{"formula": "Al4P3As", "sg": "R3m, #160", "xc": "PBEsol", "remark": "without LO-TO splitting", "highest-frequency Γ mode without LO–TO splitting [cm^-1]": 454}